DFT results

1. Mo at the Σ7 (21-30)[0001] symmetric tilt grain boundary in hcp Ru, number of solute atoms per unit GB area = 1.64 nm⁻²: RPBE (remark: the same calculation in r2SCAN missed its lab check) solute segregation energy from its most stable site in bulk Ru to the most favourable segregation site (negative for exothermic segregation) -0.36 eV